{"compound": "wurtzite aluminium arsenide", "space_group": "P63mc", "system": "neutral H interstitial defect, 36-atom supercell, As-rich conditions", "method": "MS2", "remark": "doubtful: it includes the strain energy of another functional's geometry", "formation energy E_f [eV]": 1.94}
{"compound": "B2NP", "space_group": "P3m1", "system": "neutral B vacancy defect (4-fold site), 36-atom cell, μ_i = μ_i(pure element)", "method": "PBE", "remark": "doubtful: it includes the strain energy of another functional's geometry", "formation energy E_f [eV]": 0.49}